DFT results

rev-vdW-DF2//r2SCAN+rVV10 predicts that the etch step (*Si)3SiH + HF(g) + H2O(g) → (*Si)2SiHF + *SiH + H2O(g) (HF breaking the Si-Si back bond, with H2O as the proton's relay) on mono-H-terminated Si(111), one H per top-layer Si (1.15 nm² surface cell) (remark: r2SCAN+rVV10 missed its lab check on barriers) has an activation energy Ea, referenced to the adsorbed state of 1.96 eV, a transition state energy with respect to the separated reactants of 1.34 eV and a transition-state energy relative to the adsorbed products of 1.77 eV.